{"formula": "Al3O3N in the amorphous state", "case": "reaction Al-O + NH3 → Al-NH2 + H-O of one molecule with one Al-O bond, at one 1.86 Å bond picked as typical, with the attacked Al bonded to 5 O and 1 N, and the leaving O to 3 Al at angles of 129° and 140° to the bond, with the molecule beside it, before it reacts", "xc": "r2SCAN+rVV10", "remark": "a learned potential made the glass; other bonds change too", "Bader charge of the attacked Al [e]": 2.51, "Bader charge of the leaving O [e]": -1.66, "Bader charge of the molecule's N [e]": -1.43, "Bader charge of the transferred H [e]": 0.37}
{"formula": "Zr2Al2O7 in the amorphous state", "case": "reaction Al-O + H2 → Al-H + H-O of one molecule with one Al-O bond, at one 1.86 Å bond picked for a low transition state, with the attacked Al bonded to 5 O, and the leaving O to 2 Al and 2 Zr at angles of 90°, 132° and 140° to the bond, before the molecule comes", "xc": "r2SCAN+rVV10", "remark": "a learned potential made the glass", "Bader charge of the attacked Al [e]": 2.50, "Bader charge of the leaving O [e]": -1.53}